Computed values

Calculations on gas-phase PH₃ activation by Ni(CO)₃ through oxidative addition to yield NiH(PH₂)(CO)₃ with transition-state theory with Eckart tunneling on PW6B95-D3(BJ)//ωB97X-D3(BJ) (remark: the same calculation in ωB97M-V missed its lab check on rates; a far lower saddle may exist; may be far slower at low pressure) yield a log10 rate constant (cm3 molecule-1 s-1, 100 °C, high-P limit) of -29.7, a log10 rate constant (cm3 molecule-1 s-1, 200 °C, high-P limit) of -26.2, a log10 rate constant (cm3 molecule-1 s-1, 300 °C, high-P limit) of -23.9 and a log10 rate constant (cm3 molecule-1 s-1, 400 °C, high-P limit) of -22.2. Calculations on (Y, V):ZrO₂, antipolar orthorhombic Pbca, Y/(all cations) = 3.12%, V/(all cations) = 3.12% (cell and ions relaxed to zero stress, single Zr₃₀YVO₆₄ SQS cell) with r2SCAN+rVV10 (remark: not checked against measurements) yield an energy difference from the polar Pca2_1 phase, E − E(Pca2_1) of -5.7 meV per formula unit.